Compound	Space group	Theory	Result
CaNiSi2O6	C2/c	r2SCAN+U	fraction of the positive contribution to thermal expansion canceled by modes with negative Grüneisen parameters at 300 K (r2SCAN+U) 0.00 %; average linear thermal expansivity at T = 300 K from a full QHA calculation with r2SCAN+U 8.2 ppm/K
Mn7SiO12	I41/acd	r2SCAN+U	fraction of the positive contribution to thermal expansion canceled by modes with negative Grüneisen parameters at 300 K (r2SCAN+U) 0.00 %; average linear thermal expansivity at T = 300 K from a full QHA calculation with r2SCAN+U 8.0 ppm/K; r2SCAN+U thermoelastic relaxation strength Δ at 300 K 9.78 parts per thousand